formula; space group; system; method; remark; result; experiment
monoclinic ordered Cs1.5Rb0.5PdSe2; C2; -; PET-OMAD-S+D3(BJ) (machine-learned potential); -; formation energy -0.93 eV per atom; -
La2Mn2O3S2; I4/mmm; -; PET-OMat-S (machine-learned potential); "not the ground state; without LO-TO splitting"; highest zone-center phonon frequency 504 cm⁻¹; -
LuPd4In; F-43m; -; GGA-PBEsol; -; formation energy -0.63 eV per atom; -
orthorhombic AgYBaSTeSe; Cmc21; -; GGA-PBEsol; -; mean distance from Te to its 3 nearest neighbours 2.965 Å; -
cubic CdFrCl3; Pm-3m; sheared by +0.75% between the [110] and [001] axes; r²SCAN; -; calculated band gap 2.45 eV; -
monoclinic ordered Mg0.2Cd0.2Zn0.6S0.2Se0.8; Cm; -; rSCAN; doubtful: it includes the strain energy of another functional's geometry; formation energy -0.96 eV per atom; -
hexagonal SnZr4C2As; P-6m2; -; PET-OMAD-S (machine-learned potential); -; bulk modulus 138 GPa; -
Mg8Cu2AlZn; P422; -; HSE; -; volume 19.4 Å³ per atom; -
monoclinic Zr4Nb2B3C; C2; -; WC; -; formation energy -0.47 eV per atom; -
WOF3; Cmcm; -; r²SCAN+rVV10; -; volume 12.3 Å³ per atom; -
orthorhombic ordered Cd0.2Hg0.8S; Imm2; -; PET-OMat-S (machine-learned potential); without LO-TO splitting; highest zone-center phonon frequency 262 cm⁻¹; -
beta-BeO; -; under biaxial strain of +2.4% in the (100) plane, other dimensions fixed; PBEsol+D3(BJ); -; calculated smallest direct gap 6.881 eV; unstrained BeO (P63mc): band gap 10.6 eV
tetragonal ordered GaMo0.5W0.5O4F; P-4m2; uniaxial strain ∥ [100]: +1.6%, transverse dimensions constant; GGA-PBEsol; without LO-TO splitting; highest zone-center phonon frequency 991 cm⁻¹; -
monoclinic Ga4N3Sb; Pm; -; HSE; -; volume 16.1 Å³ per atom; -
wolframite-type NbScO4; P2/c; +2% equibiaxial strain in (001); r²SCAN; -; "lowest optical phonon at the zone centre (negative if imaginary) 132.7 cm⁻¹; mean electronic relative permittivity 4.952; long-wavelength refractive index (mean over directions) 2.225"; -
rhombohedral Zn3Cd4S6Se; R3m; -1% equibiaxial strain in (0001); GGA-PBEsol; -; volume 22.4 Å³ per atom; -
InLa2Zn3Al4; P-4m2; -; r²SCAN; -; "density 5.575 g/cm³; mean distance to the nearest neighbour 2.707 Å; lattice constant a 4.334 Å; lattice constant c 11.05 Å; mean distance from the In site to its 4 nearest neighbours 2.701 Å"; -
cubic CaF2; Fm-3m; sheared by +1.12% between the [110] and [001] axes; vdW-DF3-opt1; -; lowest optical phonon at the zone centre (negative if imaginary) 256.5 cm⁻¹; -
monoclinic Al3Mg3Sb3SO2; Cm; lattice fixed to that of Cd3Al3Sb3SO2; r²SCAN; -; "mean distance to the nearest neighbour 2.138 Å; mean distance from the Mg site to its 4 nearest neighbours 2.629 Å"; -
SrPb5Te6; C2/m; at 1.5 GPa; r²SCAN; -; calculated smallest direct gap 1.370 eV; -
orthorhombic ordered SrMgSi0.5Ge0.5; Pmc21; -; DFT-LDA; -; volume 24.1 Å³ per atom; -
trigonal AlB2N3; P3m1; -; AM05; -; calculated band gap 2.98 eV; -
trigonal ordered AlAs0.25Sb0.75; P3m1; -; DFT-LDA; -; "shear modulus (Hill average) 31.23 GPa; Young's modulus (Hill average) 79.81 GPa; elastic constant C11 105.4 GPa; elastic constant C12 40.81 GPa; elastic constant C13 30.58 GPa"; -
orthorhombic GaAuTeSe; I212121; -; r²SCAN; -; formation energy -0.31 eV per atom; -